Computed values

ωB97X-D3(BJ) run on addition Nb((CH3)3CN)(N(CH3)2)3(g) + BCl3(g) → Nb(BCl2NC(CH3)3)(N(CH3)2)3Cl(g) finished: net charge on the Nb atom in reactant 1 by Hirshfeld partitioning = 0.78 e, separation between the B and Cl atoms of the second reactant's reacting bond = 1.74 Å, Mayer bond order of the second reactant's reacting boron–chlorine bond = 1.33, Hirshfeld charge of the boron atom in the second reactant = 0.16 e